{"compound": "amorphous InGaZnO4 (cooled at 270 K/ps)", "system": "O atom (neighbours Ga at 1.87 Å (which has 4 O), Zn at 1.95 Å (4 O), Zn at 2.01 Å (5 O), Zn at 2.43 Å (5 O)), defect-free, quenched sample 6, 1 eV broadening, energy scale calibrated to ZnO's measured peak", "method": "r2SCAN with half a core hole", "remark": "not checked against measurements; a learned potential made the glass", "height of the only peak in the O K-edge absorption cross-section [Mb]": 1.49}